Q: What does RPBE//r²SCAN+rVV10 give for the reaction HF(g) → HF(surface, split or whole) on initially bare 4H-SiC(11-20), after adsorbing 11.2 HF per nm² (1.07 nm² cell) (remark: r2SCAN+rVV10 missed its lab check on metals; a rebuilt layer, which a real surface needn't reach)?
A: The mean reaction energy between zero coverage and this coverage is -2.60 eV and the ΔEr averaged over the coverage interval starting at 7.5 nm⁻² and ending at this coverage is -1.00 eV.

Q: What does HSE06//r²SCAN+rVV10 give for the reaction OH(surface) + 1/2 F2(g) → F(surface) + 1/2 O2(g) + 1/2 H2(g) on Si(111) (top Si atoms each bonded to one OH) after replacing 0.9 OH/nm² with F (1.15 nm² cell) (remark: r2SCAN+rVV10 missed its lab check on metals)?
A: The mean reaction energy between zero coverage and this coverage is -0.63 eV.

Q: What does rev-vdW-DF2//r²SCAN+rVV10 give for the reaction HBr(g) → HBr(surface, split or whole) on originally pristine α-quartz SiO₂(0001) siloxane surface that has adsorbed 2.8 HBr per square nanometer (1.44 nm² cell) (remark: not checked against measurements; a rebuilt layer, which a real surface needn't reach)?
A: The mean reaction energy between zero coverage and this coverage is -0.69 eV and the ΔEr averaged over the coverage interval starting at 1.4 nm⁻² and ending at this coverage is -0.62 eV.

Task: estimate the r²SCAN+rVV10 result for the reaction 1/2 I2(g) → I(surface) on I-adsorbed InP(110) (θ = 4.1 I/nm², initially adsorbate-free surface) (1.47 nm² cell) (remark: this method missed its lab check on metals; a rebuilt layer, which a real surface needn't reach).
Answer: mean reaction energy between zero coverage and this coverage -1.50 eV and ΔEr averaged over the coverage interval starting at 2.7 nm⁻² and ending at this coverage -1.59 eV

Task: estimate the RPBE//r²SCAN+rVV10 result for the reaction HBr(g) → Br(surface) + 1/2 H2(g) on Br adsorbed on clean Rh(111), coverage 1.3 nm⁻² (0.75 nm² cell) (remark: r2SCAN+rVV10 missed its lab check; its electronic state is in doubt; r2SCAN+rVV10's magnetism here may be an artefact).
Answer: mean reaction energy between zero coverage and this coverage -1.11 eV

Task: estimate the RPBE//r²SCAN+rVV10 result for the reaction 1/2 I2(g) → I(surface) on I-adsorbed ZrN(100) (θ = 4.8 I/nm², initially adsorbate-free surface) (0.84 nm² cell) (remark: not checked against measurements).
Answer: mean reaction energy between zero coverage and this coverage -1.74 eV and ΔEr averaged over the coverage interval starting at 2.4 nm⁻² and ending at this coverage -1.52 eV

Q: What does HSE06//r²SCAN+rVV10 give for the reaction O(surface) + F2(g) → 2 F(surface) + 1/2 O2(g) on rearranged form of fluorinated β-Ga2O3(010), with terminal F and bridging F, after replacing 2.2 O per nm² by 2 F each (1.37 nm² cell) (remark: not checked against measurements; a rebuilt layer, which a real surface needn't reach)?
A: The mean reaction energy between zero coverage and this coverage is -4.05 eV.

Q: What does RPBE//r²SCAN+rVV10 give for the reaction O(surface) + 2 HF(g) → 2 F(surface) + H2O(g) on restructured surface of fluorine-containing amorphous HfO₂ following exchange of 2.5 oxygen atoms per nm² for 2 F apiece (1.20 nm² cell) (remark: not checked against measurements; a rebuilt layer, which a real surface needn't reach; one patch of a glass that a learned potential made; the slab may be too thin)?
A: The ΔEr averaged over the coverage interval starting at 1.7 nm⁻² and ending at this coverage is -1.17 eV.

Task: estimate the HSE06//r²SCAN+rVV10 result for the reaction O(surface) + H2S(g) → S(surface) + H2O(g) on initially bare rutile TiO2(110), after replacing 1.7 O per nm² by S (1.15 nm² cell) (remark: not checked against measurements; sensitive to the slab's thickness).
Answer: mean reaction energy between zero coverage and this coverage 0.71 eV and ΔEr averaged over the coverage interval starting at 0.9 nm⁻² and ending at this coverage 0.72 eV

Task: estimate the r²SCAN+rVV10 result for the reaction O(surface) + F2(g) → 2 F(surface) + 1/2 O2(g) on tetragonal SrTiO₃(001) with a SrO top layer, originally bare, after O-to-F substitution of 2.5 O per nm² at 2 F per replaced O (1.21 nm² cell) (remark: not checked against measurements).
Answer: mean reaction energy between zero coverage and this coverage -5.78 eV

Q: What does r²SCAN+rVV10 give for the reaction N(g) → N(surface) on N adsorbed on clean Nb(110), coverage 4.3 nm⁻² (0.92 nm² cell) (remark: this method missed its lab check)?
A: The mean reaction energy between zero coverage and this coverage is -7.87 eV.

Task: estimate the rev-vdW-DF2//r²SCAN+rVV10 result for the reaction HBr(g) → HBr(surface, split or whole) on initially clean β-Si₃N₄(101̄0) surface after adsorption of 3.0 HBr molecules per nm² (1.32 nm² cell) (remark: not checked against measurements; a rebuilt layer, which a real surface needn't reach).
Answer: mean reaction energy between zero coverage and this coverage -3.95 eV and ΔEr averaged over the coverage interval starting at 2.3 nm⁻² and ending at this coverage -3.55 eV

Q: What does RPBE//r²SCAN+rVV10 give for the reaction N(surface) + 3/2 Br2(g) → 3 Br(surface) + 1/2 N2(g) on initially bare GaN(101̄0) with 3.0 N per nm² removed and 3 Br put in place of each (0.99 nm² cell) (remark: not checked against measurements; a rebuilt layer, which a real surface needn't reach)?
A: The mean reaction energy between zero coverage and this coverage is -3.33 eV.

Q: What does HSE06//r²SCAN+rVV10 give for the reaction O(surface) + Cl2(g) → 2 Cl(surface) + 1/2 O2(g) on m-WO₃(001), clean before modification, with 5.5 O nm⁻² converted to 2 Cl each (1.08 nm² cell) (remark: not checked against measurements; a rebuilt layer, which a real surface needn't reach)?
A: The mean reaction energy between zero coverage and this coverage is 0.90 eV.

Task: estimate the rev-vdW-DF2//r²SCAN+rVV10 result for the reaction 1/2 F2(g) → F(surface) on F adsorbed on clean Pd(111), coverage 30.5 nm⁻² (0.79 nm² cell) (remark: r2SCAN+rVV10 missed its lab check; a rebuilt layer, which a real surface needn't reach; its electronic state is in doubt; r2SCAN+rVV10's magnetism here may be an artefact).
Answer: mean reaction energy between zero coverage and this coverage -1.83 eV and ΔEr averaged over the coverage interval starting at 22.9 nm⁻² and ending at this coverage -1.72 eV

Task: estimate the HSE06//r²SCAN+rVV10 result for the reaction HF(g) → HF(surface, split or whole) on (0001) surface of fluorinated α-Al₂O₃, 15.3 bridging fluorine atoms per nm², with a further 2.9 HF per nm² adsorbed (1.37 nm² cell) (remark: not checked against measurements; a rebuilt layer, which a real surface needn't reach).
Answer: mean reaction energy between zero coverage and this coverage -0.57 eV and ΔEr averaged over the coverage interval starting at 1.5 nm⁻² and ending at this coverage -0.75 eV